We ran optB88-vdW//rev-vdW-DF2 on the reaction CH3C(CH2)CHC(CH3)CH2O* → CH3C(CH)CHC(CH3)CH2O* + H* on Ru(0001) (remark: not checked against measurements) and found that its reaction energy (each species adsorbed separately) is -0.47 eV.
When the reaction O-H* + HfCp2Me2 → O-Hf(C5H5)2Me* + CH4 (HfCp2Me2 = bis(cyclopentadienyl)dimethylhafnium) at a full inhibitor layer of acetylacetone (enol) (bound by Hacac + OH* → C5H7O2* + H2O; 3.3 per nm²) on amorphous HfO2 with 6.7 OH per nm² (1.19 nm² cell) is calculated with rev-vdW-DF2//r2SCAN+rVV10 (remark: not checked against measurements; a surface atom is drawn up, over an unknown barrier; one patch of a glass that a learned potential made), the reaction energy (from the separated reactants to the separated products) is -0.28 eV.
We ran RPBE//rev-vdW-DF2 on the elementary step C2H5* + O* → CH3CH* + OH* on Co(0001) (remark: not checked against measurements) and found that its reaction energy (each species adsorbed separately) is 0.08 eV.
We ran r2SCAN+rVV10//rev-vdW-DF2 on splitting of chemisorbed HBr into bromine and hydrogen adatoms on Mo(110) pre-covered by bromine at 6.2 atoms/nm² (1.12 nm² cell) (remark: not checked against measurements) and found that its reaction energy (each species adsorbed separately) is -2.44 eV.
We ran rev-vdW-DF2 on the reaction Rh(CO)2* → Rh(CO)* + CO* on Rh(211) (remark: this method puts whole depositions too far uphill) and found that its reaction energy (each species adsorbed separately) is -0.12 eV.
When the reaction Zr(N(CH3)2)2* + H* → Zr(N(CH3)2)* + HN(CH3)2* on Si-terminated ZrSi2(021) (axes c < a < b) is calculated with r2SCAN+rVV10//rev-vdW-DF2 (remark: this method puts whole depositions too far uphill), the reaction energy (each species adsorbed separately) is 0.49 eV.
We ran RPBE//r2SCAN+rVV10 on the reaction AlMe2(OiPr) → AlMe2* + OiPr* (AlMe2(OiPr) = isopropoxodimethylaluminium) on bare Cu(111) (0.88 nm² cell) (remark: not checked against measurements) and found that its reaction energy (from the separated reactants to the adsorbed products) is 1.12 eV.
When the reaction Mo(NH2)F2* → Mo(HF)(NH)F* on Mo/N-terminated β-Mo2N(001) is calculated with RPBE//rev-vdW-DF2 (remark: this method puts whole depositions too far uphill), the reaction energy (each species adsorbed separately) is 1.23 eV.
When the fragmentation of adsorbed CHC(C)CHCHC into CHCHC and CHCC adspecies on Si-terminated NiSi2(111) is calculated with optB88-vdW//rev-vdW-DF2 (remark: not checked against measurements; the surface itself rearranges), the reaction energy (each species adsorbed separately) is 0.53 eV.
We ran rev-vdW-DF2//r2SCAN+rVV10 on the reaction [C4H9O3P]H* + Ru(EtCp)2 → [C4H9O3P]Ru(EtCp)* + EtCpH (Ru(EtCp)2 = bis(ethylcyclopentadienyl)ruthenium) at a full inhibitor layer of butylphosphonic acid (bound by BuPO3H2 + OH* → PC4H10O3* + H2O; 5.4 per nm²) on amorphous Al2O3 with 7.2 OH per nm² (1.11 nm² cell) (remark: not checked against measurements; one patch of a glass that a learned potential made; the reference layer relaxed to a lower form; the slab has a lower form) and found that its reaction energy (from the separated reactants to the adsorbed products) is 2.30 eV.
When the etch step (*Si)2SiBr2 + H(g) → (*Si)SiHBr2 + *Si• (H• breaking the Si-Si back bond; once the site has reacted with 1 Br2) on Si(100)-(2×1):Br with one Br on each dimer atom (1.18 nm² cell) is calculated with HSE06-D3(BJ)//r2SCAN+rVV10 (remark: not checked against measurements; includes the strain of a crowded layer; one ligand starts as a bridge to another atom; other bonds change too), the reaction energy (from the separated reactants to the product) is -1.71 eV.
We ran RPBE//rev-vdW-DF2 on EtCpH* → EtCp* + H* on the Ir(111) surface (EtCpH: 1-ethylcyclopentadiene) (remark: not checked against measurements) and found that its reaction energy (each species adsorbed separately) is -0.32 eV.
We ran r2SCAN+rVV10 on the reaction Zr-O + HCl → Zr-Cl + H-O of one molecule with one Zr-O bond in a-ZrO2 (at one 2.05 Å bond picked as typical, with the attacked Zr bonded to 7 O, and the leaving O to 3 Zr at angles of 98° and 140° to the bond) (remark: this method missed its lab check on reaction energies; a learned potential made the glass; other bonds change too; the search is unsure in glasses with a metal; the molecule falls apart with no barrier; the attacked bond doesn't fully break; includes a lasting rearrangement of the glass) and found that its reaction energy (from the free gas and the empty glass, negative if favourable) is 1.24 eV.
We ran optB88-vdW//rev-vdW-DF2 on the elementary step MoI2(ads) + H(ads) → MoI(ads) + HI(ads) on tetragonal MoSi2(112) with Si termination (remark: this method puts whole depositions too far uphill) and found that its reaction energy (each species adsorbed separately) is 1.90 eV.
We ran optB88-vdW//r2SCAN+rVV10 on the reaction Mo(MeCp)(CO)2(NO) → Mo(MeCp)(CO)(NO)* + CO (Mo(MeCp)(CO)2(NO) = dicarbonyl(methylcyclopentadienyl)(nitrosyl)molybdenum) on non-crystalline Si3N4 with 4.3 surface NH2 and 4.3 surface NH per square nanometer (1.16 nm² cell) (remark: not checked against measurements; its edge-sharing tetrahedra may be unusually reactive; one patch of a glass that a learned potential made; the slab has a lower form) and found that its reaction energy (from the separated reactants to the adsorbed products) is -0.10 eV, its reaction energy (from the separated reactants to the separated products) is 0.14 eV and its desorption energy of the gaseous product is 0.24 eV.
We ran optB88-vdW//rev-vdW-DF2 on the elementary step AlCl* → Al* + Cl* on Al/Rh-terminated RhAl(110) (remark: this method puts whole depositions too far uphill) and found that its reaction energy (each species adsorbed separately) is 0.82 eV.